r2SCAN gives CsRbAu2 (P4/mmm) an energy of mixing from CsAu and RbAu in the Pm-3m structure of 7.809 meV/atom.